DFT results

* Re diffusion along the coincidence interface of Mo(110) with Ti-terminated TiN(111), matched at 14:13 surface cells, rotated by 0.8°, TiN strained by 0.2% and -2.7%: RPBE (remark: the same calculation in r2SCAN missed its lab check; an idealized interface; may depend on the cell's width) activation energy difference relative to bulk diffusion, along the easiest direction -0.21 eV, activation energy in the easiest direction minus the bulk value, plus the segregation energy -0.50 eV
* Ti diffusion along the Σ13 (31-40)[0001] symmetric tilt grain boundary in hcp Ru: DFT (PBEsol) (remark: the same calculation in r2SCAN missed its lab check; may depend on the cell's width) activation energy difference relative to bulk diffusion, along the easiest direction -1.93 eV, activation energy in the easiest direction minus the bulk value, plus the segregation energy -2.81 eV
* Ge diffusion along the Σ5(310)[001] STGB in fcc Au: DFT (r2SCAN) (remark: this method missed its lab check) activation energy difference relative to bulk diffusion, along the easiest direction -0.07 eV, activation energy in the easiest direction minus the bulk value, plus the segregation energy -0.62 eV